Simulation summary

fluorite-type GeO2
functional: SCAN+rVV10
ΔE (vs. Pa-3 phase): 525.7 meV per atom